Relaxed structures from a DFT study of Be on Al's site at the Al core of the 30° Shockley partial in AlAs (F-43m)

They can include metastable forms and reference structures, such as a clean host or a free molecule. Learned potentials proposed many of the starting structures, and made any amorphous part.

The host after the guest has left (288 Al and 288 As atoms), relaxed in r2SCAN:
576
Lattice="21.4726 -19.6914 0.9582 20.3661 19.6914 -0.876 0 0 16.0645" pbc="T T T"
As 12.515 9.408 -0.376
Al 14.848 10.223 -0.262
Al 28.778 10.279 -0.312
As 17.215 6.135 -0.208
As 24.19 6.143 -0.168
Al 19.536 6.951 -0.171
Al 26.494 6.979 -0.215
As 19.519 9.412 -0.19
As 26.474 9.43 -0.228
Al 21.839 10.234 -0.18
As 14.875 12.695 -0.243
Al 17.211 13.506 -0.164
Al 24.173 13.523 -0.174
As 21.947 2.859 -0.087
Al 17.269 3.674 -0.137
Al 24.246 3.688 -0.102
As 21.852 12.693 -0.149
As 17.271 15.969 -0.083
As 24.217 15.98 -0.099
Al 19.611 16.803 -0.052
Al 15.087 0.401 0.036
Al 22.076 0.404 0.033
As 12.785 -0.419 0.1
Al 26.893 -2.879 0.247
Al 12.938 -2.865 0.264
As 29.339 -6.968 0.389
As 31.69 -3.624 0.402
Al 10.695 -6.1 0.468
Al 31.667 -6.118 0.485
As 10.635 -3.644 0.475
As 8.403 -6.972 0.598
Al 6.177 -2.878 0.72
Al 34.044 -2.83 0.81
As 6.359 -0.42 0.857
Al 4.065 0.413 0.939
As 41.234 -0.424 1.054
Al 38.947 0.417 1.102
As 34.175 -0.369 1.162
As 4.255 2.875 1.198
Al 6.616 3.671 1.27
As 6.66 6.141 1.367
Al 34.542 3.771 1.469
As 34.59 6.21 1.504
Al 9.008 6.917 1.546
As 32.234 3.031 1.644
Al 11.347 10.246 1.61
As 11.404 2.79 1.663
As 13.699 6.116 1.708
Al 29.946 7.043 1.672
As 29.939 9.479 1.679
Al 13.729 3.643 1.783
As 20.71 6.136 1.844
As 27.661 6.16 1.783
Al 16.026 6.94 1.785
Al 23.022 6.958 1.84
As 16.021 9.407 1.757
As 22.999 9.414 1.825
Al 18.349 10.225 1.814
Al 25.312 10.242 1.79
As 18.37 12.689 1.844
As 25.312 12.693 1.824
As 18.459 2.861 1.89
As 25.416 2.863 1.911
Al 20.77 3.678 1.909
Al 27.705 3.706 1.861
Al 20.697 13.514 1.866
As 20.751 15.974 1.945
Al 23.082 16.813 1.928
As 16.304 -0.416 2.044
As 30.073 -0.437 1.976
Al 18.6 0.405 2.028
Al 25.543 0.408 2.045
As 23.252 -0.424 2.053
Al 11.593 0.349 2.131
As 18.753 -16.816 2.191
Al 21.08 -15.987 2.159
As 21.145 -13.527 2.24
Al 21.14 -6.149 2.248
As 21.081 -3.693 2.178
Al 16.418 -2.869 2.187
Al 23.392 -2.88 2.19
Al 16.536 -12.676 2.299
Al 23.474 -12.71 2.253
As 16.536 -10.228 2.322
As 23.493 -10.249 2.28
Al 18.851 -9.416 2.28
Al 25.823 -9.444 2.326
As 18.826 -6.962 2.26
As 25.811 -6.98 2.299
Al 14.175 -6.142 2.328
As 14.12 -3.695 2.264
As 28.092 -3.702 2.285
Al 30.408 -2.851 2.33
Al 32.2 0.678 2.298
Al 11.888 -9.401 2.438
As 11.866 -6.957 2.446
Al 28.137 -6.167 2.372
As 30.498 -10.288 2.467
As 32.841 -6.959 2.52
Al 7.257 -6.167 2.633
Al 9.563 -2.844 2.596
Al 35.183 -6.17 2.714
As 7.272 -3.728 2.712
As 35.24 -3.7 2.792
Al 37.598 -2.89 2.891
As 2.871 -0.413 2.934
Al 7.49 0.401 2.927
Al 0.576 0.416 2.991
As 37.8 -0.431 3.088
As 9.648 -0.524 3.241
Al 35.512 0.387 3.159
As 7.769 2.852 3.294
As 35.666 2.861 3.422
Al 33.432 7.027 3.525
Al 10.154 3.567 3.601
As 10.173 6.064 3.587
As 12.513 9.403 3.639
Al 31.137 3.845 3.687
As 31.106 6.271 3.666
Al 12.501 6.918 3.69
Al 28.778 10.262 3.709
As 14.954 2.842 3.822
As 28.891 2.868 3.846
As 17.213 6.134 3.808
As 24.191 6.14 3.847
Al 19.534 6.95 3.844
Al 26.496 6.973 3.796
As 19.515 9.41 3.826
As 26.472 9.422 3.788
Al 14.845 10.218 3.754
Al 21.836 10.232 3.835
As 14.873 12.69 3.772
Al 24.164 13.519 3.844
As 21.95 2.858 3.928
Al 17.268 3.673 3.878
Al 24.249 3.685 3.911
As 21.845 12.691 3.868
Al 17.208 13.503 3.853
As 17.266 15.968 3.937
As 24.201 15.976 3.925
As 19.795 -0.417 4.044
Al 22.09 0.404 4.047
Al 28.994 0.396 4.02
Al 19.605 16.804 3.965
As 12.899 -0.443 4.134
As 26.702 -0.424 4.075
Al 15.171 0.389 4.067
As 22.226 -16.813 4.156
Al 17.608 -15.984 4.212
Al 24.567 -15.994 4.17
As 17.605 -3.692 4.193
As 24.578 -3.702 4.218
Al 19.908 -2.871 4.173
As 17.675 -13.525 4.288
As 24.632 -13.529 4.259
Al 19.995 -12.702 4.255
Al 26.971 -12.724 4.328
As 26.997 -10.252 4.348
As 20.007 -10.243 4.283
Al 15.378 -9.412 4.338
Al 22.329 -9.429 4.285
As 15.354 -6.966 4.321
As 22.311 -6.969 4.264
Al 24.633 -6.162 4.293
Al 17.661 -6.144 4.265
Al 12.98 -2.89 4.295
Al 26.892 -2.876 4.259
As 13.066 -10.228 4.417
As 29.344 -6.959 4.402
As 31.703 -3.598 4.392
Al 29.333 -9.444 4.452
Al 10.733 -6.201 4.508
Al 31.671 -6.098 4.491
As 10.71 -3.775 4.543
As 8.41 -6.992 4.62
Al 6.154 -2.876 4.745
Al 34.083 -2.866 4.801
As 6.27 -0.413 4.912
Al 32.284 0.678 4.9
Al 3.997 0.419 4.988
As 41.238 -0.422 5.066
Al 38.951 0.416 5.118
As 34.419 -0.447 5.198
As 4.237 2.878 5.226
Al 6.599 3.675 5.295
Al 34.577 3.778 5.447
As 6.653 6.143 5.392
As 34.601 6.215 5.507
Al 9.003 6.915 5.562
Al 11.344 10.246 5.622
As 11.386 2.755 5.672
As 32.291 3.008 5.66
As 13.69 6.098 5.721
Al 29.946 7.03 5.69
As 29.943 9.463 5.703
Al 13.723 3.619 5.794
Al 27.71 3.699 5.833
As 27.661 6.153 5.796
Al 16.019 6.93 5.8
As 16.015 9.399 5.774
As 22.993 9.409 5.84
Al 18.343 10.219 5.831
Al 25.307 10.23 5.805
As 25.3 12.678 5.839
As 18.469 2.862 5.902
As 25.42 2.861 5.924
Al 20.776 3.681 5.922
As 20.71 6.137 5.859
Al 23.022 6.956 5.853
As 18.363 12.682 5.861
Al 20.689 13.508 5.883
Al 23.06 16.809 5.949
As 30.302 -0.359 6.027
Al 18.652 0.409 6.048
As 20.735 15.969 5.964
As 16.379 -0.427 6.063
As 23.258 -0.423 6.078
Al 11.599 0.31 6.103
Al 25.55 0.407 6.063
As 18.752 -16.814 6.202
Al 21.078 -15.984 6.174
As 21.085 -3.691 6.195
Al 16.455 -2.881 6.205
Al 23.396 -2.878 6.206
As 21.146 -13.523 6.255
Al 16.545 -12.673 6.307
Al 23.475 -12.706 6.268
As 16.54 -10.225 6.337
As 23.496 -10.242 6.296
Al 18.854 -9.413 6.294
Al 25.827 -9.436 6.346
As 18.829 -6.96 6.276
As 25.823 -6.967 6.316
Al 14.201 -6.171 6.344
Al 21.143 -6.147 6.264
As 14.168 -3.726 6.279
As 28.125 -3.675 6.292
Al 30.446 -2.808 6.325
Al 28.151 -6.147 6.384
As 30.495 -10.29 6.483
Al 11.909 -9.468 6.452
As 11.914 -7.046 6.463
As 32.837 -6.957 6.529
Al 7.246 -6.2 6.647
Al 9.563 -3.023 6.605
Al 35.183 -6.185 6.734
As 7.24 -3.762 6.729
As 35.239 -3.717 6.815
Al 37.592 -2.893 6.912
As 2.813 -0.417 6.968
Al 0.537 0.421 7.018
Al 7.345 0.403 6.991
As 37.808 -0.431 7.127
As 9.535 -0.626 7.222
Al 35.551 0.454 7.172
As 7.772 2.835 7.312
As 35.684 2.903 7.433
Al 33.444 7.006 7.537
Al 10.169 3.563 7.619
Al 31.114 3.794 7.649
As 10.172 6.058 7.6
As 31.122 6.225 7.676
Al 12.502 6.916 7.702
As 12.51 9.402 7.652
Al 28.775 10.248 7.726
As 14.964 2.845 7.831
As 17.215 6.136 7.822
Al 26.493 6.965 7.807
As 19.513 9.41 7.842
As 26.469 9.413 7.803
Al 14.844 10.213 7.772
As 14.871 12.684 7.794
As 21.952 2.859 7.943
As 28.865 2.893 7.858
Al 17.277 3.676 7.888
Al 24.25 3.686 7.92
As 24.189 6.139 7.863
Al 19.535 6.951 7.859
Al 21.833 10.229 7.851
As 21.839 12.687 7.884
Al 17.205 13.498 7.871
Al 24.157 13.511 7.86
As 24.182 15.966 7.937
Al 15.213 0.395 8.042
Al 29.044 0.451 7.975
As 17.26 15.963 7.957
Al 19.596 16.8 7.987
As 12.962 -0.465 8.062
As 19.806 -0.417 8.079
As 26.761 -0.417 8.079
Al 22.097 0.405 8.072
As 22.214 -16.809 8.177
Al 17.633 -15.969 8.23
Al 24.555 -15.986 8.196
As 17.618 -3.696 8.222
As 24.591 -3.691 8.234
Al 19.918 -2.872 8.195
As 17.679 -13.513 8.305
As 24.626 -13.524 8.279
Al 19.999 -12.694 8.271
As 20.009 -10.235 8.301
Al 22.332 -9.422 8.301
As 15.362 -6.975 8.35
As 22.316 -6.962 8.281
Al 24.64 -6.154 8.308
Al 17.668 -6.148 8.288
Al 13.014 -2.918 8.288
Al 26.912 -2.875 8.265
Al 26.969 -12.73 8.356
As 26.996 -10.257 8.368
Al 15.381 -9.422 8.358
As 29.34 -6.962 8.417
As 31.687 -3.614 8.406
As 13.072 -10.252 8.451
Al 29.331 -9.448 8.468
Al 10.756 -6.302 8.493
Al 31.668 -6.115 8.507
As 10.78 -3.9 8.499
As 8.409 -7.009 8.634
Al 6.127 -2.882 8.761
Al 34.051 -2.903 8.809
As 6.176 -0.422 8.967
Al 3.928 0.429 9.013
As 34.324 -0.43 9.133
As 41.218 -0.426 9.099
Al 38.945 0.421 9.149
As 4.233 2.88 9.244
Al 6.613 3.642 9.33
As 6.657 6.119 9.414
Al 34.607 3.788 9.468
As 34.596 6.219 9.537
Al 32.258 0.67 9.555
Al 9.004 6.907 9.58
Al 11.344 10.24 9.638
As 11.441 2.797 9.685
As 32.279 3.046 9.677
As 13.706 6.126 9.734
Al 29.953 7.013 9.698
As 29.947 9.448 9.716
As 9.601 -0.633 9.805
Al 13.759 3.658 9.806
As 27.66 6.159 9.813
Al 16.033 6.944 9.817
As 16.02 9.409 9.793
Al 18.348 10.223 9.848
Al 25.309 10.234 9.818
As 25.309 12.684 9.85
As 18.465 2.862 9.918
As 25.413 2.861 9.938
Al 20.773 3.681 9.936
Al 27.693 3.712 9.859
As 20.709 6.138 9.874
Al 23.021 6.958 9.868
As 22.996 9.412 9.855
As 18.363 12.685 9.88
Al 20.688 13.507 9.901
Al 11.804 0.367 10.035
As 20.73 15.966 9.982
Al 23.053 16.805 9.966
As 16.346 -0.421 10.084
As 23.275 -0.42 10.094
As 30.195 -0.41 10.082
Al 18.629 0.408 10.067
Al 25.572 0.41 10.068
As 18.751 -16.81 10.226
Al 21.076 -15.978 10.197
As 21.09 -3.689 10.218
Al 16.451 -2.875 10.223
Al 23.402 -2.876 10.223
As 21.143 -13.519 10.274
Al 16.548 -12.672 10.329
Al 23.472 -12.702 10.288
As 23.494 -10.24 10.314
Al 18.854 -9.412 10.315
As 18.83 -6.959 10.301
As 25.82 -6.968 10.333
Al 21.145 -6.146 10.284
As 14.164 -3.719 10.303
As 28.117 -3.683 10.314
As 16.538 -10.225 10.363
Al 25.826 -9.436 10.364
Al 14.196 -6.168 10.363
Al 28.148 -6.158 10.403
Al 30.45 -2.877 10.367
As 30.494 -10.296 10.498
Al 11.91 -9.469 10.481
As 11.91 -7.044 10.499
As 32.835 -6.962 10.548
Al 9.597 -3.02 10.453
Al 7.255 -6.182 10.657
As 7.266 -3.74 10.726
Al 35.178 -6.18 10.751
As 35.225 -3.703 10.832
Al 37.585 -2.897 10.929
Al 7.551 0.332 10.93
As 2.775 -0.423 10.991
Al 0.511 0.423 11.047
As 37.754 -0.428 11.135
Al 35.495 0.465 11.186
As 7.832 2.785 11.324
As 35.672 2.905 11.463
Al 10.202 3.565 11.642
As 10.184 6.061 11.614
Al 33.443 7.02 11.573
Al 31.086 3.806 11.71
As 31.12 6.233 11.699
Al 12.509 6.924 11.72
As 12.513 9.408 11.669
Al 28.779 10.261 11.734
As 17.218 6.137 11.84
Al 26.49 6.976 11.824
As 26.472 9.424 11.817
Al 14.846 10.224 11.789
As 14.868 12.698 11.812
As 14.962 2.856 11.851
As 28.844 2.898 11.882
Al 17.277 3.677 11.907
Al 24.241 3.688 11.937
As 24.188 6.142 11.877
Al 19.538 6.951 11.876
As 19.518 9.41 11.859
Al 21.838 10.231 11.868
As 21.847 12.688 11.898
Al 17.206 13.505 11.889
Al 24.165 13.516 11.872
As 24.202 15.97 11.942
As 21.944 2.859 11.957
As 17.257 15.971 11.976
Al 19.598 16.803 12.005
As 12.881 -0.437 12.113
As 19.783 -0.415 12.095
As 26.733 -0.424 12.105
Al 15.155 0.402 12.062
Al 22.08 0.405 12.079
Al 28.997 0.462 12.063
As 22.212 -16.809 12.196
Al 24.556 -15.985 12.214
As 17.604 -3.689 12.246
Al 19.907 -2.87 12.213
Al 17.631 -15.97 12.252
As 17.675 -13.515 12.327
As 24.625 -13.523 12.295
Al 19.997 -12.696 12.292
As 20.008 -10.238 12.32
Al 22.33 -9.424 12.32
As 22.315 -6.964 12.299
Al 24.638 -6.157 12.327
Al 17.659 -6.142 12.308
As 24.588 -3.694 12.253
Al 12.982 -2.891 12.292
Al 26.907 -2.883 12.293
Al 26.971 -12.735 12.369
As 26.996 -10.261 12.382
Al 15.375 -9.412 12.381
As 15.35 -6.963 12.375
As 29.338 -6.968 12.436
As 31.685 -3.627 12.444
As 13.064 -10.235 12.488
Al 29.33 -9.453 12.484
Al 10.735 -6.201 12.493
Al 31.667 -6.129 12.531
As 10.718 -3.773 12.482
As 8.412 -6.992 12.642
Al 6.151 -2.867 12.768
Al 34.045 -2.898 12.84
As 6.236 -0.409 12.895
Al 3.973 0.422 12.979
As 41.196 -0.422 13.127
As 34.29 -0.421 13.164
Al 38.909 0.419 13.177
As 4.25 2.875 13.247
Al 6.634 3.628 13.326
As 6.665 6.11 13.416
Al 34.596 3.786 13.51
As 34.593 6.218 13.562
Al 9.008 6.907 13.592
Al 32.242 0.674 13.708
As 11.437 2.805 13.713
As 32.266 3.052 13.715
Al 29.947 7.035 13.721
As 29.941 9.472 13.729
Al 11.346 10.24 13.657
As 9.46 -0.553 13.769
Al 13.749 3.66 13.828
As 13.707 6.129 13.753
As 27.656 6.171 13.829
Al 16.033 6.946 13.833
As 16.024 9.412 13.806
Al 25.311 10.239 13.836
As 18.46 2.862 13.938
Al 27.678 3.724 13.893
As 20.71 6.135 13.893
Al 23.022 6.957 13.887
As 22.998 9.412 13.873
Al 18.352 10.227 13.863
As 18.371 12.689 13.892
As 25.31 12.688 13.866
Al 20.699 13.512 13.915
As 25.401 2.864 13.952
Al 20.77 3.678 13.957
As 20.752 15.972 13.992
Al 23.083 16.811 13.975
As 16.294 -0.411 14.11
As 23.243 -0.425 14.1
As 30.167 -0.42 14.109
Al 11.639 0.353 14.086
Al 18.595 0.407 14.085
Al 25.529 0.411 14.084
As 18.743 -16.814 14.247
Al 21.073 -15.984 14.215
As 21.081 -3.692 14.232
Al 16.42 -2.865 14.242
Al 23.392 -2.879 14.24
As 21.141 -13.524 14.292
Al 23.471 -12.707 14.305
As 23.494 -10.244 14.33
Al 18.852 -9.414 14.332
As 18.826 -6.96 14.315
As 25.817 -6.972 14.349
Al 21.14 -6.148 14.3
As 14.122 -3.688 14.324
As 28.11 -3.688 14.338
Al 16.544 -12.672 14.351
As 16.536 -10.225 14.379
Al 25.824 -9.439 14.377
Al 28.145 -6.162 14.424
Al 14.175 -6.138 14.382
Al 30.442 -2.884 14.406
As 30.496 -10.296 14.513
Al 11.89 -9.404 14.503
As 11.868 -6.959 14.521
Al 9.547 -2.852 14.469
As 32.836 -6.963 14.57
Al 7.253 -6.171 14.667
As 7.266 -3.736 14.736
Al 35.175 -6.166 14.772
As 35.216 -3.688 14.865
Al 37.578 -2.89 14.949
Al 7.55 0.371 14.902
As 2.853 -0.417 14.997
Al 0.565 0.417 15.052
As 37.721 -0.423 15.163
Al 35.442 0.452 15.278
As 7.811 2.818 15.35
As 35.66 2.899 15.496
As 10.181 6.072 15.633
Al 33.43 7.029 15.59
Al 10.184 3.579 15.652
As 31.107 6.246 15.711
Al 12.508 6.925 15.739
Al 31.076 3.816 15.755
As 14.95 2.856 15.872
As 28.833 2.895 15.891
As 19.778 -0.417 16.102
As 26.684 -0.425 16.101
Al 28.946 0.451 16.068
As 22.225 -16.813 16.205
Al 24.569 -15.993 16.218
Al 19.899 -2.872 16.226
Al 17.617 -15.976 16.273
As 17.673 -13.519 16.343
As 24.631 -13.529 16.308
Al 19.994 -12.7 16.308
As 20.007 -10.242 16.334
Al 22.329 -9.428 16.335
As 22.311 -6.969 16.313
Al 24.633 -6.161 16.342
Al 17.654 -6.142 16.32
As 17.594 -3.688 16.252
As 24.578 -3.701 16.266
Al 26.974 -12.734 16.371
As 26.997 -10.261 16.392
Al 15.371 -9.407 16.394
As 15.344 -6.958 16.38
As 13.057 -10.221 16.487
Al 29.332 -9.452 16.499
